First-principles data

clean InAs(110) surface, etch step *AsH2 + *AsH → *As + AsH3(g) (AsH3 forming from AsH2 and a neighbouring AsH; once the site has reacted with 3 HBr), 1.57 nm² surface cell | r2SCAN+rVV10 (remark: not checked against measurements; the initial surface may have a lower form) | net reaction energy after product desorption 0.71 eV | ΔE_r for forming the adsorbed products, before they desorb 0.82 eV
amorphous InGaZnO4 (cooled at 3 K/ps), O vacancy with one H 2.8 Å away (charge 0; as H on metal; the missing O was bonded to 1 Ga and 3 Zn; the metals nearest to the vacant site are Zn at 1.9 Å, In at 2.2 Å, Zn at 2.6 Å, Zn at 2.7 Å and Zn at 3.1 Å) | LAK on r2SCAN geometries (remark: not checked against measurements; a learned potential made the glass; it may ionize in a larger cell; this form is never the stable one in HSE06) | square root of the second central moment of the full EPR spectrum due to In, Ga and H hyperfine interactions 164.8 mT | rms EPR linewidth ΔB_rms (whole pattern, In, Ga and H hyperfine structure, top-contributing nucleus left out) 14.5 mT | PR_spin (fraction of cell, ≈170 atoms) 0.067
single Ru atom adsorbed at the B step edge (triangular microfacet) of Re(0001) | PBEsol | ΔE(terrace → step foot) -0.769 eV
monoclinic HfO₂ (space group P2₁/c, No. 14), defect pair of an In dopant on a Hf site and an In dopant on a Hf site (InHf–InHf), charge -1, spin 1/2, about C1 symmetry, nucleus: Hf with 7 O at 2.04 to 2.27 Å, 4.78 Å from the atom with the most spin | HSE06 (remark: this charge is never the stable one; the isotropic part lacks core polarization) | isotropic hyperfine coupling constant of ¹⁷⁷Hf 1.50 MHz | dipolar ¹⁷⁷Hf hyperfine coupling constant T (A∥ = a_iso + 2T) 0.62 MHz
layer of H atoms adsorbed on the (011) surface of PtSi terminated by Si, lattice parameters b < a < c, 10.1 H atoms per nm² | rev-vdW-DF2 (remark: this method missed its lab check on pure metals; metastable, as a structure with two adatoms bonded lies lower) | average adsorption energy per hydrogen atom relative to ½ H₂(g), exothermic adsorption negative -0.29 eV
uncoated beta-Ga₂O₃(010), ordered monolayer of C6H6O (R-OH → RO* + H*, R = phenyl, H* on a surface anion) | r2SCAN+rVV10 on rev-vdW-DF2 geometries (remark: not checked against measurements; the uncoated surface has a lower, rebuilt form; a small difference, which magnifies errors) | ΔE per added molecule (2.91 → 4.37 molecules/nm², ΔE < 0 favorable) -1.9 eV
gaseous RhMe(CO)3, name: tricarbonyl(methyl)rhodium | G0W0@ωB97X-D3(BJ)//ωB97X-D3(BJ) (remark: not checked against measurements) | binding energy of occupied level 7 counted down from the HOMO, degenerate levels counted once 13.5 eV | binding energy of occupied level 8 counted down from the HOMO, degenerate levels counted once 15.0 eV | binding energy of occupied level 9 counted down from the HOMO, degenerate levels counted once 16.1 eV | binding energy of occupied level 10 counted down from the HOMO, degenerate levels counted once 16.6 eV | binding energy of occupied level 11 counted down from the HOMO, degenerate levels counted once 17.0 eV | binding energy of occupied level 12 counted down from the HOMO, degenerate levels counted once 19.4 eV
Mo (space group Im3̄m, No. 229), interstitial O paired with Ru substituting for Mo, 108-site supercell, pair distance 1.96 Å, no shared host neighbors, O coordinated to 4 Mo | r2SCAN (remark: not checked against measurements; the interaction reaches far, so further shells and periodic images may matter) | pair binding energy (positive when binding is favorable) 0.156 eV
reaction IrCp(CO)2* + O* → Ir(cyclo[CCHCHCHCH])(CO)2* + OH* on Ir(111) precovered with 7.4 O per nm², surface cell area 1.61 nm² | rev-vdW-DF2 (remark: this method missed its lab check on clean surfaces' barriers; it binds differently on the clean surface; the clean surface's cell may differ in width) | transition-state energy relative to that on the clean surface, both referenced to the gas phase 2.41 eV
reaction Nb(CH₃)₃Cl₂(g) + Si₂H₆(g) → Nb(SiH₃)(CH₃)₂Cl₂(g) + SiH₃CH₃(g) | transition-state theory with Eckart tunneling on ωB97M-V//ωB97X-D3(BJ) (remark: not checked against measurements) | log₁₀[k_∞(100 °C)/(cm³ molec⁻¹ s⁻¹)] -35.2 | log₁₀[k_∞(200 °C)/(cm³ molec⁻¹ s⁻¹)] -31.2 | log₁₀[k_∞(300 °C)/(cm³ molec⁻¹ s⁻¹)] -28.5 | log₁₀[k_∞(400 °C)/(cm³ molec⁻¹ s⁻¹)] -26.7
otherwise H-covered 3C-SiC(001)-2×1, reaction SiH3* → SiH2* + H* (decomposition of an adsorbed fragment; the group's H moves to a surface Si atom that is bonded to its site) at the two atoms of one dimer (Si-SiH3 and bare Si), 1.52 nm² cell | transition-state theory on HSE06-D3(BJ)//r2SCAN+rVV10 (remark: r2SCAN+rVV10 missed its lab check on barriers) | common logarithm of the reaction rate constant over the barrier (s⁻¹) at T = 1100 °C 9.2 | common logarithm of the reaction rate constant over the barrier (s⁻¹) at T = 1350 °C 9.8 | common logarithm of the reaction rate constant over the barrier (s⁻¹) at T = 1600 °C 10.2
aqueous Sn(OH)₃-OSn(OH)₃ + H₃PO₄ reaction (Sn–O cleavage, SnO₂ cluster model), no additional explicit waters, 1 M etchant, path with the incoming group binding the metal first | r2SCAN-D4/SMD//B3LYP-D4 (remark: this method missed its lab check; the change with temperature is unreliable; the metal has fewer neighbors than in many solids, so may react far more easily than its film; the metal may hold too few waters; ωB97M-V's barriers on metals are below measured ones; forms with a further bridge, which can be much lower, were left out) | log10 of the reaction rate per bond in 1/s from the Eyring equation at 80 °C with 1 M etchant 6.3 | log10 of the reaction rate per bond in 1/s from the Eyring equation at 160 °C with 1 M etchant 7.5